NaSnP (P63mc) by PBEsol -> bulk modulus K 33 GPa
zinc-blende BeSe (F-43m), at 5 GPa by HSE06 -> calculated direct band gap 6.007 eV; vs lab value: BeSe (zincblende, F-43m) at ambient pressure: smallest direct gap = 5.5 eV (direct gap at zone centre)
ordered Sc0.5In0.5N (R-3m), applied [0001]–[1-100] shear of +5.4% by PBE -> electron effective mass 0.70 m0
ScAl3N4 (Cm) by PET-OMAD-S (machine-learned potential) (remark: doubtful: the cell and its end members may not have kept one structure) -> mixing enthalpy with respect to P63mc AlN and P63mc ScN 116.3 meV atom⁻¹
2H-NbLiS2, under 6 GPa by PBEsol -> reciprocal of the direction-averaged inverse hole effective mass 0.541 m0
Al3In (I4/mmm) by LDA -> V/N 18.0 Å3/atom
Ca3NSb (Pm-3m) by PBEsol (remark: without LO-TO splitting) -> ω_max(Γ) 319 cm⁻¹
CrB-type CaSi (Cmcm) by PBEsol -> density of states within about 0.2 eV of the Fermi energy 0.464 states/eV per atom, direction-averaged Drude plasma frequency 3.008 eV, direction-averaged ρλ 24.55 10⁻¹⁶ Ω m²